Simulation summary

The reaction OH* + benzotriazole → C6H4N3* + H2O on non-crystalline SiO₂ with 4.1 surface OH groups per square nanometer (1.45 nm² supercell, gas pressure 10 Pa) was studied in transition-state theory on ωB97M-V//r²SCAN+rVV10 (remark: not checked against measurements; one patch of a glass that a learned potential made; the slab has a lower form), where its Arrhenius activation energy for desorption of the gaseous product at 250 °C equals 0.45 eV and its decadic logarithm of the rate constant for release of the gaseous product from the surface in s⁻¹ at 250 °C equals 11.0.
Within transition-state theory on r²SCAN+rVV10, the reaction O-H* + SiMe2(NMe2)2 → O-SiMe2(NMe2)* + HNMe2 (SiMe2(NMe2)2 = bis(dimethylamino)dimethylsilane) on β-Si₃N₄(0001) surface terminated with 6.0 OH nm⁻² and 6.0 NH nm⁻² (1.50 nm² supercell, gas pressure 10 Pa) (remark: not checked against measurements; the slab has a lower form) is found to have an Arrhenius activation energy for desorption of the gaseous product at 250 °C of 0.79 eV, a log10 of the product desorption prefactor in s⁻¹ (250 °C) of 16.6 and a decadic logarithm of the rate constant for release of the gaseous product from the surface in s⁻¹ at 250 °C of 9.0.
Within transition-state theory on optB88-vdW//r²SCAN+rVV10, the reaction O-H* + Hf(MeCp)2Me2 → O-Hf(MeCp)2Me* + CH4 (Hf(MeCp)2Me2 = dimethylbis(methylcyclopentadienyl)hafnium) at a full inhibitor layer of acetic acid (bound by AcOH + OH* → C2H3O2* + H2O; 6.7 per nm²), less one molecule per cell, on non-crystalline HfO₂ with 6.7 surface OH groups per square nanometer (1.19 nm² supercell, gas pressure 10 Pa) (remark: not checked against measurements; a surface atom is drawn up, over an unknown barrier; one patch of a glass that a learned potential made; with estimated vibrations) is found to have an Arrhenius activation energy for desorption of the gaseous product at 250 °C of 0.02 eV and a decadic logarithm of the rate constant for release of the gaseous product from the surface in s⁻¹ at 250 °C of 12.7.
The reaction O-H* + Si(nPr)Cl3 → O-Si(nPr)Cl2* + HCl (Si(nPr)Cl3 = trichloro(propyl)silane) on amorphous Al2O3 with 7.2 OH per nm² (1.11 nm² cell, gas at 10 Pa) was studied in transition-state theory on HSE06-D3(BJ)//r²SCAN+rVV10 (remark: not checked against measurements; one patch of a glass that a learned potential made; other bonds change too; the slab has a lower form), where its Arrhenius activation energy for desorption of the gaseous product at 250 °C equals 0.42 eV and its decadic logarithm of the rate constant for release of the gaseous product from the surface in s⁻¹ at 250 °C equals 11.1.